DFT results

rev-vdW-DF2//r2SCAN+rVV10 gives H2 adsorbed on a full inhibitor layer of acetylacetone (enol) (bound by Hacac → C5H7O2* + ½ H2; 2.7 per nm²) on clean W(110) (1.48 nm² surface unit cell) (remark: r2SCAN+rVV10 missed its lab check on layers' densities and losses) a molecular adsorption energy (negative if bound) of -0.05 eV.